{"compound": "α-cristobalite SiO2(101) with 4.9 single silanols per nm²", "system": "band of the bend of OH bonded to Si (mixed with the Si-O stretch of OH bonded to Si; motion of the slab's own bonds; one mode per cell) at the reacting site before the step B-O-H* + Hf(NMe2)4 → B-O-Hf(NMe2)3* + HNMe2 (earlier: BCl3 binds at O-H and loses Cl as HCl, then H2O replaces the grafted group's Cl with OH, releasing HCl (twice)), 1.6 nm² cell", "method": "rev-vdW-DF2", "remark": "not checked against measurements", "surface-normal component of the infrared intensity per cell [km/mol]": 33}